Computed values

According to r2SCAN, Ga2NTi3 (P4_132) has a density of states at the Fermi energy of 0.62 per eV per atom. According to r2SCAN, AgCTi2 (R-3m) has an ε″ (interband, 0.5 eV) of 57, an ε″ (interband, 0.75 eV) of 68, an ε″ (interband, 1 eV) of 48, an ε″ (interband, 1.25 eV) of 29, an ε″ (interband, 1.5 eV) of 17 and an ε″ (interband, 2 eV) of 8.0. According to r2SCAN, SnO (tin(II) oxide) (P2_12_12_1) has a hole effective mass along the b axis of 0.30 m0, a hole effective mass along the a axis of 0.55 m0 and a hole eff. mass (c direction) of 1.5 m0. According to r2SCAN, Pt4Sc5Si6 (Immm) has a 3d-projected electron count per Sc site in the occupied bands of 1.9, a centroid of the occupied Sc 3d PDOS (EF = 0) of -2.35 eV, a 5d-projected electron count per Pt site in the occupied bands of 9.0, a centroid of the occupied Pt 5d PDOS (EF = 0) of -4.41 eV, a 3p-projected electron count per Si site in the occupied bands of 3.1 and a centroid of the occupied Si 3p PDOS (EF = 0) of -3.91 eV. According to r²SCAN+rVV10, Cl6HoMgRb (P-31c) has an electron effective mass of 3.30 m0. At the r²SCAN+U level, Cr3MnO24P6Te2 (P1) shows a minimum P–O interatomic distance of 1.49 Å, a minimum Cr–O interatomic distance of 1.89 Å, a minimum Te–O interatomic distance of 1.97 Å and a minimum Mn–O interatomic distance of 1.98 Å. At the r2SCAN level, Co2Ga3Hf (P6/mmm) shows an absorption cross section per unit volume of a small sphere in water from 400 to 700 nm of 14 μm²/μm³ and an absorption cross section per unit volume of a small sphere in water from 700 to 1350 nm of 5.0 μm²/μm³. According to r²SCAN shifted to the HSE06 gap, CdCu2S2SiTe2 (Fmm2) has a n(0) of 2.84, an electronic contribution to the dielectric constant of 8.07, a n at 589 nm of 3.11, a birefringence in the long-wavelength limit of 0.166, an optical anisotropy Δn (589 nm) of 0.223 and a photon energy hν at the 1 per micron onset of direct absorption of 1.49 eV.